Calculations on Ni on Zn's site in wurtzite ZnO (space group P63mc) (charge 0, spin 1, about Cs symmetry, nucleus: Ni with 4 O at 1.96 to 1.99 Å, part of the defect and with the most spin) with r²SCAN on HSE06 geometries (remark: transition-metal guests' couplings missed their lab check; the orbital term is left out, and may be large) yield a dipolar hyperfine parameter T for ⁶¹Ni (A_∥ = A_iso + 2T) of 8.85 MHz.